{"compound": "FeLiCs2Cl6", "system": "(110) slab, t ≈ 14 Å, outermost Cl atoms replaced with I", "method": "HSE06", "calculated energy band gap [eV]": 0.00}
{"compound": "CuBa2P2O8", "system": "(001) slab, t ≈ 13 Å, outermost O atoms replaced with Se", "method": "HSE06", "remark": "doubtful: the gap is so narrow that the bands may be crossed or inverted", "calculated energy band gap [eV]": 0.14}
{"compound": "Hf2CuZn6", "space_group": "P-3m1", "system": "(0001) surface, 11.1 Å film", "method": "r²SCAN+D3(BJ)-ATM+SOC", "calculated energy band gap [eV]": 0.00}
{"compound": "Ca2CdI6", "space_group": "P-31m", "system": "sheet, 4 layers", "method": "TASK", "remark": "doubtful: the result may owe much to the strain of another method's geometry", "calculated energy band gap [eV]": 3.82}